{"compound": "Zr3Mn2Ga6", "space_group": "Pmmn", "method": "r²SCAN, at 300 K with vibrations", "mean atomic volume at T = 300 K (r²SCAN, lattice vibrations included) [Å³ per atom]": 17.19}